First-principles data

Compound; Symmetry; System; Functional; Remark; Result
CaGe2 (calcium digermanide); P-3m1; hafnium substituting for calcium (7-fold site), 1 in 12; DFT-HSE06; -; substitutional energy 2.22 eV
CrBO4; I-4; -; M06-2X; doubtful; calculated widest band gap in the vicinity of the Fermi level 6.026 eV
Rb2MnI6; Fm-3m; neutral I vacancy, 36-atom cell, from the pure elements; DFT-PBEsol; -; defect formation energy 0.46 eV
CsCrTe2; R-3m; -; DFT-HSE06; -; calculated electronic band gap 0.85 eV
UNCl (uranium nitride chloride); P4/nmm; carbon substituting for nitrogen, 1 in 8; DFT-HSE06; -; "net spin magnetisation per cell 15 Bohr magnetons; maximum local spin moment 1.902 Bohr magnetons"
A15 Ti3Ir; -; magnesium substituting for iridium, 25% Mg; DFT (LDA); -; electronic density of states near the Fermi level (within about 0.4 eV) 1.426 states/eV per atom
Zr6GaBi; Pm-3; Y substituting for Zr, 1 in 24; BEEF-vdW; -; electronic density of states near the Fermi level (within about 0.4 eV) 1.228 states/eV per atom
HfZr2Cr2N5; C2/m; -; PET-OMat-S (machine-learned potential); without LO-TO splitting; highest Γ-point phonon frequency 599 cm-1